DFT results

rhombohedral Ga3VZr2 (#166) by HSE06 -> bulk modulus 121 GPa
WPtAg (P4/nmm) by vdW-DF3-opt1 -> volume 16 Å³/atom